CCSD(T)//PBE0-D3(BJ) run on gas-phase reaction Se(SiH3)2 → Se(SiH3) + SiH3 finished: bond dissociation energy at 298 K (as an enthalpy) = 319.4 kJ/mol